* SrLaTeSe (R3m): PET-OMat-S (machine-learned potential) volume 32.5 Å³/atom